Simulation summary

crystal & symmetry & method & remark & ΔEf [eV/atom] \\
\hline
Hf2Nb2WC5 & R3m & vdW-DF-cx & doubtful: it includes the strain energy of another functional's geometry & -0.70 \\
InTlF6 & R-3 & SOGGA11 & doubtful: it relaxed to a cell whose proportions differ from the given one's by over 8% & -2.10 \\
RbCuGeF6 & P312 & DFT-r2SCAN & - & -2.46 \\
Ta2Rh3 & I4/mmm & TM & doubtful: it includes the strain energy of another functional's geometry & -0.43 \\